DFT results

* the gas-phase dissociation GaH2(OEt)⁺ → GaH2⁺ + OEt: ωB97M-V//ωB97X-D3(BJ) (remark: not checked against measurements; a structure keeps a stray imaginary mode) D(0 K) 1.73 eV
* the gas-phase dissociation Sn(allyl)⁻ (rearranged) → Sn⁻ + allyl: ωB97M-V//ωB97X-D3(BJ) (remark: not checked against measurements) D(0 K) 1.57 eV
* reaction CF₃CF₂CHF₂⁺(g) → CHF₂CF₂(g) + CF₃⁺(g), parent molecule: 1,1,1,2,2,3,3-heptafluoropropane: ωB97M-V//ωB97X-D3(BJ) (remark: not checked against measurements) D(0 K) 1.24 eV
* Si⁺ + SiH₃ dissociation channel of gaseous Si(SiH₃)⁺: ωB97M-V//ωB97X-D3(BJ) (remark: not checked against measurements) D(0 K) 2.95 eV
* the gas-phase dissociation ClCO⁺ → CO⁺ + Cl: ωB97M-V//ωB97X-D3(BJ) (remark: not checked against measurements) D(0 K) 6.21 eV
* gas-phase dissociation TiEtCl⁻ (rearranged) → TiCl⁻ + C2H5: ωB97M-V//ωB97X-D3(BJ) (remark: not checked against measurements; a ground state's spin is unsure) D(0 K) 2.05 eV
* gas-phase reaction B₂Cl₄⁻ → BCl₂BCl + Cl⁻, parent molecule: diboron tetrachloride: ωB97M-V//ωB97X-D3(BJ) (remark: not checked against measurements) D(0 K) 2.97 eV
* HCO⁺ formation via neutral loss of OH from HCOOH⁺ in the gas phase, parent molecule: formic acid: ωB97M-V//ωB97X-D3(BJ) (remark: not checked against measurements) D(0 K) 1.70 eV
* gas-phase elimination of the NSi₂H₆⁻ anion from SnCl₃(NSi₂H₆)⁻ to leave SnCl₃: ωB97M-V//ωB97X-D3(BJ) (remark: not checked against measurements) D(0 K) 2.64 eV
* the gas-phase dissociation Si(O)H2⁻ → Si(O)H + H⁻: ωB97M-V//ωB97X-D3(BJ) (remark: not checked against measurements) D(0 K) 3.47 eV
* the gas-phase dissociation PbO2⁺ (rearranged) → PbO⁺ + O: ωB97M-V//ωB97X-D3(BJ) (remark: not checked against measurements; unsure, as CCSD(T) disagrees) D(0 K) 3.47 eV
* gas-phase dissociation Ru(allyl)⁻ → Ru⁻ + allyl: ωB97M-V//ωB97X-D3(BJ) (remark: not checked against measurements; a ground state's spin is unsure; spin-contaminated; lacks the spin-orbit correction; an atom's spin-orbit lowering may be too small) D(0 K) 2.15 eV
* gas-phase dissociation nPr⁺ (rearranged) → C2H5 + CH2⁺, parent molecule: propyl radical: ωB97M-V//ωB97X-D3(BJ) (remark: not checked against measurements) D(0 K) 7.38 eV
* gas-phase dissociation GaCl(NMe2)2⁺ → Ga(NMe2)2⁺ + Cl: ωB97M-V//ωB97X-D3(BJ) (remark: not checked against measurements) D(0 K) 2.96 eV
* reaction GeCl(OH)⁺(g) → GeCl(g) + OH⁺(g): ωB97M-V//ωB97X-D3(BJ) (remark: not checked against measurements) D(0 K) 7.41 eV
* gas-phase dissociation SeCl(NMe2)⁺ → SeCl + NMe2⁺: ωB97M-V//ωB97X-D3(BJ) (remark: not checked against measurements; a ground state's spin is unsure; the ion is taken intact, though it has a lower isomer) D(0 K) 2.96 eV
* gas-phase dissociation SiEt2Cl2⁺ → SiEt2Cl + Cl⁺: ωB97M-V//ωB97X-D3(BJ) (remark: not checked against measurements) D(0 K) 8.47 eV
* gas-phase dissociation NbCl4(SMe)⁺ → NbCl4⁺ + SMe: ωB97M-V//ωB97X-D3(BJ) (remark: not checked against measurements) D(0 K) 1.02 eV
* HfCl₃⁻ + F dissociation channel of isolated HfFCl₃⁻: ωB97M-V//ωB97X-D3(BJ) (remark: not checked against measurements) D(0 K) 6.53 eV
* gas-phase dissociation SiH3CH2SiH2Me⁺ → SiH3CH2SiHCH3⁺ (rearranged) + H, parent molecule: 1,3-disilabutane: ωB97M-V//ωB97X-D3(BJ) (remark: not checked against measurements) D(0 K) 0.47 eV
* RuI(CO)₄ + I⁺ dissociation channel of the isolated, rearranged RuI₂(CO)₄⁺ ion: ωB97M-V//ωB97X-D3(BJ) (remark: not checked against measurements; includes a large, rough spin-orbit shift) D(0 K) 4.46 eV
* SiCl₂(NSi₂H₆)⁺ formation from gaseous SiCl₃(NSi₂H₆)⁺ by neutral loss of Cl: ωB97M-V//ωB97X-D3(BJ) (remark: not checked against measurements) D(0 K) 2.09 eV
* gas-phase dissociation Y(EtCp)3⁺ → Y(EtCp)2 + EtCp⁺: ωB97M-V//ωB97X-D3(BJ) (remark: not checked against measurements; a ground state's spin is unsure) D(0 K) 5.24 eV
* gas-phase dissociation Ru(CO)3(PMe3)⁻ → Ru(CO)2(PMe3)⁻ + CO: ωB97M-V//ωB97X-D3(BJ) (remark: not checked against measurements) D(0 K) 1.98 eV